First-principles data

Task: estimate the HSE06 hybrid DFT result for a W substitutional on Zn in TeZn.
Answer: shortest W–Te separation, defect charge +2 2.63 angstrom, tungsten displacement from the lattice site in the +2 charge state 0.08 angstrom, shortest W–Te separation, defect charge +1 2.67 angstrom, tungsten displacement from the lattice site in the +1 charge state 0.11 angstrom, shortest W–Te separation, defect charge 0 2.70 angstrom and tungsten displacement from the lattice site in the 0 charge state 0.03 angstrom